Simulation summary

r2SCAN meta-GGA predicts that hydrogen interstitial (H_i) in low-density amorphous InGaZnO4, density 5.53 g/cc (168-atom model no. 8) (remark: a learned potential made the glass; the activation energy is too high, to judge by measurements) has a long-range diffusion barrier relative to the most stable site, q = +1 of 1.42 eV. PBEsol ΔSCF on r²SCAN+rVV10 geometries predicts that a surface O atom (bonded to 3 La, and to Hf of the adsorbate; 0.5 Å above the adsorbate-free surface's top heavy atom) beside the adsorbed product of the step HfCl4 → HfCl3* + Cl* on clean (0001) surface of hexagonal La2O3 (surface concentration Γ = 0.83 nm⁻²) (remark: its lab check passed, but had no case like this; the substrate's O line converged slowly; the product may have lower forms; a little less sure, as it converged slowly) has an oxygen 1s core-electron binding energy shift (ΔCEBE) from the same level in the substrate of 0.91 eV. PBEsol ΔSCF on r²SCAN+rVV10 geometries predicts that an O atom (bonded to C, and to Ti of the surface) of intact adsorbed HCOOH on bare anatase TiO2(101) (coverage 0.86 per nm²) has an O 1s core-electron binding energy (CEBE) from the adsorbate-free substrate's vacuum level on a scale anchored to one measured line of 538.26 eV and an oxygen 1s core-electron binding energy shift (ΔCEBE) from the same level in the substrate of 2.59 eV. HSE06 on r²SCAN+rVV10 geometries predicts that ferroelectric HfO2 (space group Pca2_1) doped with aluminum at 12.5% of the cation sites in clusters of neighboring atoms and compensated by vacancies at 3.12% of the oxygen sites (zero stress, Hf28Al4O62 supercell, homogeneous switching with the polar and spacer layers exchanging roles) has a calculated E_gap (at the transition state) of 5.41 eV.